{"compound": "amorphous InGaZnO4 (cooled at 3 K/ps)", "system": "Zn atom (bonded to 4 O; 2.68 Å from the defect) at an O vacancy (charge +2; the missing O was bonded to 2 Ga and 1 Zn; nearest metals Ga at 1.9 Å, Ga at 2.0 Å, Zn at 2.7 Å, Zn at 2.8 Å and Zn at 3.2 Å)", "method": "LAK on r²SCAN geometries", "remark": "such values missed their lab check; a learned potential made the glass", "⁶⁷Zn quadrupolar coupling constant C_Q [MHz]": 29.9}